DFT results

Formula	Space group	Theory	Result
Ni2NbAl	Fm-3m	AM05	volume 13 Å^3/atom
K2CuNbS4	Fddd	LAK	calculated band gap 2.3 eV